Compound  Space group  System  Functional  Electronic relative permittivity εel provided to AMSET
InSbSe  Pnma  temperature: 600, bands: hse06, carriers: holes, doping: 19  perturbation theory (r²SCAN)  9.4
Lu2SeS2  Immm  -  perturbation theory (r²SCAN)  6.0
ordered ZnSnSb1.5P0.5  C2  temperature: 900, bands: hse06, carriers: electrons, doping: 19  perturbation theory (r²SCAN)  15.9
Cu2MgGeSe4  I-42m  -  perturbation theory (r²SCAN)  9.4
Ag2CdSiTe4  I-42m  temperature: 300, bands: hse06, carriers: holes, doping: 19  perturbation theory (r²SCAN)  9.4
HgCd3S4  P-43m  -  perturbation theory (r²SCAN)  6.3
SbSiTe3  R-3  -  perturbation theory (r²SCAN)  15.6
Zn2GeS4  I-4  temperature: 300, bands: hse06, carriers: electrons, doping: 19  perturbation theory (r²SCAN)  5.7
Ca4Ag2O7  P21/c  -  perturbation theory (r²SCAN+U)  6.7
Ba3Sc2O6  I4/mmm  -  perturbation theory (r²SCAN)  4.0
ScGaO3  Pnma  -  perturbation theory (r²SCAN)  4.5
Sr4ZrN4  P-1  -  perturbation theory (r²SCAN)  5.6
Cu2In2SiS6  C2  temperature: 600, bands: hse06, carriers: holes, doping: 19  perturbation theory (r²SCAN)  6.8
Zn3Se2S  Cc  -  perturbation theory (r²SCAN)  6.1
Mg2InSbN4  Pc  temperature: 900, bands: hse06, carriers: electrons, doping: 19  perturbation theory (r²SCAN)  5.4
AgAlTe2  I-42d  temperature: 600, bands: hse06, carriers: electrons, doping: 19  perturbation theory (r²SCAN)  7.6